Q: What does B3LYP-D4/C-PCM with 12 explicit outer waters give for the Ag(C3H2O4)(OH)²⁻ ion in water solution (linear, singlet, ligand bound by 1 carboxyl O; ligand, in any protonation state: malonate)?
A: The mean bond length from Ag to the ligand's carboxyl O is 2.138 Å, the mean bond length from Ag to hydroxide is 2.121 Å, the number of hydrogen bonds donated to the outer waters is 0.00 and the number of hydrogen bonds accepted from the outer waters is 10.